DFT results

Q: What does hybrid DFT (HSE06) give for the Pd5Sc4Y (110) surface [P4/mmm] (slab thickness = 7.0 Å)?
A: The computed energy band gap is 0.00 eV.

Task: estimate the hybrid DFT (HSE06) result for ZnBeTeSe [Pmc21].
Answer: computed energy band gap 2.50 eV